First-principles data

[r2SCAN] PtNiCo₈Ir₂ in C2 (remark: doubtful: it includes the strain energy of another functional's geometry): formation energy = 0.01 eV atom⁻¹
[SevenNet-l3i5 (machine-learned potential)] Ti₄MgCaO₈ in Amm2: formation energy = -2.88 eV atom⁻¹
[PBEsol] BiZrHfSb in P3̄m1: formation energy = -0.44 eV atom⁻¹
[HSE06] InGa3Al2N3AsP2 in P1 (remark: doubtful: it includes the strain energy of another functional's geometry): formation energy = -0.28 eV atom⁻¹
[HSE06] CdMg₂O₃ in P2/m: formation energy = -2.14 eV atom⁻¹
[SG4] SnZn₅Ca₃Li₃ in Imm2: formation energy = -0.16 eV atom⁻¹
[r2SCAN] AuRh₂La₂ in P4/mbm: formation energy = -0.78 eV atom⁻¹
[HSE06] NiTa₈ in I4/mmm (remark: doubtful: it includes the strain energy of another functional's geometry): formation energy = -0.02 eV atom⁻¹
[PBEsol] AgBa₂ in P3̄m1: formation energy = -0.08 eV atom⁻¹
[PBEsol] In₄B₄P₂SbAs₅ in I4̄2m: formation energy = 0.15 eV atom⁻¹
[BEEF-vdW] Mo₂C in Pnnm (remark: doubtful: it includes the strain energy of another functional's geometry): formation energy = -0.16 eV atom⁻¹ [measured: Mo2C (phase not stated): formation enthalpy -10.9 kcal/mol (298 K)]
[HSE06] Al₄NiRh₂Ir in R3̄m (remark: doubtful: it includes the strain energy of another functional's geometry): formation energy = -1.10 eV atom⁻¹
[PBEsol] Zn₂CoFe₃Ti₆ in I4mm: formation energy = -0.36 eV atom⁻¹
[r2SCAN] ZnPdAgCa₂ in C2/c: formation energy = -0.49 eV atom⁻¹
[PBEsol+D3] Ag₂MgGeS₄ in Pmn2₁ (remark: doubtful: it includes the strain energy of another functional's geometry): formation energy = -0.61 eV atom⁻¹
[r2SCAN] Bi₂CuTi₄ in I4/mcm: formation energy = -0.20 eV atom⁻¹
[PBEsol] SnCuNi₂ in Pmmm: formation energy = -0.13 eV atom⁻¹
[r2SCAN-L] In₂SiS₂Se in P1̄, 2D form, 1L (remark: doubtful: it includes the strain energy of another functional's geometry): formation energy = -0.51 eV atom⁻¹
[PBEsol] PtRhRu₃ in P3m1: formation energy = 0.02 eV atom⁻¹
[r2SCAN+SOC] AuSr₂ in Pnnm: formation energy = -0.59 eV atom⁻¹
[LDA] Ba5Se2S2Te in Immm (remark: doubtful: it includes the strain energy of another functional's geometry): formation energy = -2.19 eV atom⁻¹
[MACE-MPA-0 (machine-learned potential)] GaV₃C in Cmcm: formation energy = -0.45 eV atom⁻¹
[vdW-DF-cx] SrGeN2 in I-42d (remark: doubtful: it includes the strain energy of another functional's geometry): formation energy = -0.85 eV atom⁻¹
[HSE06] Y₅LaSb₃As₃ in Cm (remark: doubtful: it includes the strain energy of another functional's geometry): formation energy = -1.58 eV atom⁻¹
[PBEsol] Zr4SeS7 in R3m: formation energy = -1.56 eV atom⁻¹
[PET-OMAD-S (machine-learned potential)] In₅LiS₄Se₄ in P4̄2m: formation energy = -0.62 eV atom⁻¹
[PBEsol] Hf3Zn2 in P4/mmm: formation energy = -0.17 eV atom⁻¹
[PBEsol] CuLi₂SbS₄ in Pc: formation energy = -0.65 eV atom⁻¹
[PBEsol] KV2Br6 in P-31m: formation energy = -1.22 eV atom⁻¹
[optPBE-vdW] PdCo₄ in R3̄m (remark: doubtful: it includes the strain energy of another functional's geometry): formation energy = 0.10 eV atom⁻¹
[r2SCAN] MgYAuAg in F-43m: formation energy = -0.57 eV atom⁻¹
[SevenNet-0 (machine-learned potential)] BiLaK₂Se₄ in P2/m: formation energy = -1.33 eV atom⁻¹